{"formula": "Li3BiSe3", "sg": "R3c", "xc": "PET-MAD-S 1.6+D3(BJ) (machine-learned potential)", "volume [Å³/atom]": 22.1}